Simulation summary

crystal  space group  functional  result
Y2Ir4CuP3  P-4m2  DFT (r2SCAN)  modulus of rigidity 71.9 GPa; Young's modulus of elasticity 193 GPa; ν 0.34; mass density 11.4 g/cm³; bulk modulus −V(∂P/∂V) 202 GPa; A$_U$ 0.10
CaLaNi4Si2  P-6m2  DFT (r2SCAN)  resistivity × MFP, worst axis 61.8 ×10⁻¹⁶ Ω m²